DFT results

[r²SCAN] GaInAl2O6 (space group #164): average electron effective mass = 0.30 m_0
[GGA-PBEsol] CuInW2O8 (space group #3), -1% uniaxial strain along [001] (remark: doubtful): average electron effective mass = 1.93 m_0
[GGA-PBEsol] SnGeSi2O8 (space group #47), +1.6% uniaxial strain along [010]: average electron effective mass = 0.29 m_0
[GGA-PBEsol] pyrochlore indium digermanate, at 4 GPa: average electron effective mass = 0.20 m_0
[LDA] GeZrO3 (space group #87), at 0.5 GPa: average electron effective mass = 0.43 m_0
[PBEsol+D3(BJ)] NaMg4LaSb4 (space group #10), on the lattice of NaMg4LaBi4: average electron effective mass = 0.33 m_0
[r²SCAN] Ga3Al3As5Sb (space group #8), -1% biaxial strain in the (001) plane: average electron effective mass = 0.12 m_0
[GFN1-xTB (tight binding)] WSSe, two-dimensional structure, +3% uniaxial strain in its plane, at right angles to a shortest lattice vector: average electron effective mass = 0.42 m_0